First-principles data

At the LC-ωPBE-D3(BJ)/SMD//B3LYP-D4 level, the aqueous cleavage of the Si-N bond of Si(NH2)2(OH)-NHSiH3 (a cluster model of silicon nitride) by water (helped by H3PO4) (3 further explicit waters, etchant at 1 mol/L, associative path) (remark: this method missed its lab check; in ωB97M-V/SMD it lies below a neighboring minimum, so is no barrier from that side) shows a Gibbs energy of the sixth transition state relative to the separated reactants (H transfer, 25 °C) of -28.2 kJ/mol and a Gibbs energy of the seventh transition state relative to the separated reactants (H transfer, 25 °C) of -30.2 kJ/mol.